We ran r²SCAN on Ag diffusion along the (11-21)[1-100] symmetric tilt grain boundary in hcp Ru (remark: this method missed its lab check) and found that its segregation energy from its most stable site in bulk Ru (negative if bound) is -0.49 eV.
We ran r2SCAN+rVV10 on the ligand transfer F* + Si(CH3)3(NMe2) → NMe2* + SiF(CH3)3, which hands NMe2 to a top Si atom (originally bonded to 3 O and 1 F) on a-SiO2 with an areal fluorine density of 4.1×10¹⁴ cm⁻² (surface unit cell of 1.45 nm²) (remark: one patch of a glass that a learned potential made; the surface is metastable, as it has a lower form) and found that its zero-point correction to the activation barrier (from the adsorbed state) is -0.02 eV, its zero-point correction to the transition-state energy (relative to the separated reactants) is -0.02 eV, its zero-point correction to the adsorption energy before reaction is 0 eV and its zero-point correction to the reaction energy (from the separated reactants to the separated products) is 0.00 eV.
We ran r2SCAN on r2SCAN+rVV10 geometries on a Si atom (bonded to 3 C and Cl) of intact adsorbed SiMe3Cl on clean (010) surface of β-Ga2O3 (at a coverage of 0.73/nm²) (remark: the surface is metastable, as it has a lower form; at best metastable, as a reacted form is lower) and found that its Bader charge of Si (ground state) is 2.78 e, its Bader charge of Si (with the core hole, counting its charge) is 1.86 e and its adsorbate's gain of Bader electrons with the core hole (which overstates the charge transfer) is 0.12.
When a Ru atom (bonded to 8 C) of intact adsorbed RuCpEt(CO)2 on hydroxylated monoclinic HfO2(-111) surface (2.3 terminal OH/nm², 2.3 bridging OH/nm²) (at a coverage of 0.76/nm²) is calculated with r2SCAN ΔSCF on r2SCAN+rVV10 geometries (remark: not checked against measurements; less sure for a transition metal in a compound), the core-level Ru 3d5/2 binding-energy shift (relative to Ru bonded to 8 C in gaseous RuCpEt(CO)2) is 0.01 eV, the initial-state part of the Ru 3d5/2 shift (relative to Ru bonded to 8 C in gaseous RuCpEt(CO)2) is 1.01 eV and the final-state (screening) part of the Ru 3d5/2 shift (relative to Ru bonded to 8 C in gaseous RuCpEt(CO)2) is -1.00 eV.
We ran r²SCAN on N replacing O, with added F, close to the interface of the a-SiO2/a-InGaZnO4 heterostructure, model no. 2 (distance from interface 1 into the amorphous InGaZnO4: 1.5 Å) (remark: one site in one model; shallow levels aren't counted; the defect moves or rebonds away from this site; includes a wider rearrangement of the stack; a more oxidized form may be more stable; its depth differs with its charge) and found that its stable charge with the Fermi level at the VBM of amorphous InGaZnO4 is 4 e and its stable charge with the Fermi level at the CBM of amorphous InGaZnO4 is -1 e.
When Sc/W co-substituted Pca2₁ Hf0.5Zr0.5O2 (Sc on 12.5% of cation sites, W on 6.25% of cation sites) (unstressed, a single quasi-random Hf13Zr13Sc4W2O64 supercell, uniform P reversal in which polar and spacer layers trade places) is calculated with r²SCAN (remark: the same calculation in r2SCAN+rVV10 missed its lab check; another path to the same state is lower; real films switch at far lower fields), the intrinsic coercive field from the path's steepest slope (forward) is 10.3 MV/cm and the intrinsic coercive field from the path's steepest slope (backward) is 12.4 MV/cm.
We ran HSE06 ΔSCF on r2SCAN geometries on a Zn atom (neighbours O at 1.90, 1.95 and 2.06 Å; H at 1.66 Å; nearest metal Zn at 2.92 Å; 1.66 Å from the defect) at interstitial H (charge -1; as H on metal; nearest metals Zn at 1.7 Å, Ga at 1.7 Å, Zn at 2.7 Å, Zn at 3.0 Å and Zn at 3.1 Å) in non-crystalline Ga-Zn oxide of metal composition Ga:Zn = 1:2 (remark: not checked against measurements; a learned potential made the glass; usually not the lowest form at this charge; without the cell's charged background, about 0.2 eV higher per unit of positive charge) and found that its core-level Zn 2p binding-energy shift (relative to its element's mean in the defect-free film) is -0.10 eV.
When a single platinum atom on the (110) face of iridium is calculated with transition-state theory on PBEsol (remark: the same calculation in r2SCAN+rVV10 missed its lab check on barriers), the rate per path of hopping in the easiest direction (25 °C) is 5.2e-05 s⁻¹, the rate per path of hopping in the easiest direction (100 °C) is 0.11 s⁻¹, the rate per path of hopping in the easiest direction (250 °C) is 630 s⁻¹ and the rate per path of hopping in the easiest direction (400 °C) is 77000 s⁻¹.
We ran DD-PBE0 on HSE06 geometries on Al on Zr's site next to a vacancy of O in monoclinic ZrO2 (P21/c) (charge 0, spin 1/2, on the O site with 3 Zr at a mean 2.09 Å, about C1 symmetry, nucleus: O with 1 Al at 1.92 Å and 2 Zr at 2.04 to 2.07 Å, 3.7 Å from the atom with the most spin) (remark: the sign means little, as η is near 1) and found that its quadrupole coupling eQVzz/h of ¹⁷O is 0.54 MHz.
We ran LAK on r2SCAN geometries on an O atom (bonded to 4 In and 1 Zn; 2.76 Å from the defect) at an O vacancy holding one H (charge +1; as H on metal; the missing O was bonded to 2 In and 2 Zn; nearest metals Zn at 1.8 Å, In at 2.2 Å, In at 2.2 Å, Zn at 2.9 Å and Zn at 3.5 Å) in amorphous In-Ga-Zn oxide (In:Ga:Zn = 5:1:3) (remark: such values missed their lab check; a learned potential made the glass) and found that its quadrupole coupling C_Q of ¹⁷O is 3.71 MHz.
We ran r2SCAN+rVV10 on a surface O atom (bonded to 3 Mo, and to Hf of the adsorbate; 0.2 Å above the adsorbate-free surface's top heavy atom; one of 2 alike) beside reacted Hf(NEt2)4 (split into C12H30HfN3 (on O) and C4H10N (on Mo)) on Mo(110)-(2×1) with 0.5 ML of O in threefold hollow sites (at a coverage of 0.55/nm²) (remark: other products may be lower) and found that its shortest bond length O-Mo is 2.05 Å, its longest bond length O-Mo is 2.16 Å and its bond length O-Hf (to the adsorbate) is 2.40 Å.
We ran r2SCAN on HSE06 geometries on Y replacing Al paired with Y replacing Al in α-Al2O3 (charge -1, spin 1/2, about C1 symmetry, nucleus: O with 4 Al at 1.91 to 2.06 Å, 3.05 Å from the atom with the most spin) and found that its quadrupole coupling eQVzz/h of ¹⁷O is 1.37 MHz and its net spin on the atom (in its Voronoi cell) is 0.017 electrons.